{"formula": "trigonal NaLiCdO2", "sg": "P3m1, No. 156", "case": "-1.5% (11-20) biaxial strain", "xc": "DFT (r2SCAN)", "low-frequency dielectric constant": 9.6}